Calculated properties

Compound, Case, Functional, Retarding force on the leaving fragment at 13.3 fs [eV/Å], Retarding force on the leaving fragment at 26.8 fs [eV/Å], Retarding force on the leaving fragment at 40.3 fs [eV/Å], Retarding force on the leaving fragment at 55.3 fs [eV/Å], Retarding force on the leaving fragment at 71.8 fs [eV/Å], Retarding force on the leaving fragment at 91.3 fs [eV/Å]
"rearranged form of bare monoclinic HfO2(001), then modified (added HCl: 0.9 per nm²)", "recoil ejection of HfCl from the surface, collective outward surface-normal recoil of 18.75 eV on HfCl with its co-shared ligands, 5 Hf-O and 1 Cl-Hf substrate bonds, Hf 1.97 Å below the highest atom, 1.06 nm² cell, 0 K, one trajectory, ejecta = kicked atoms and ligands that came along, less those that separated", r2SCAN molecular dynamics, 4.80, 4.42, 3.52, 2.67, 5.29, 4.27